MoSbI (P6̄m2), at a pressure of 1.5 GPa by DFT-LDA => calculated band gap 0.00 eV